Computed values

At the r²SCAN level, an interface-adjacent O vacancy for o-Hf0.5Zr0.5O2(100) on a-Al2O3 (2.9 Å into the amorphous Al2O3 from interface 2, at a site bonded to 3 Al, Fermi level at the VBM of orthorhombic Hf0.5Zr0.5O2, against O2 molecules) (remark: one site in one model; a lower structure may be missing; not checked against measurements) shows a formation energy of the +2 charge state of -1.94 eV.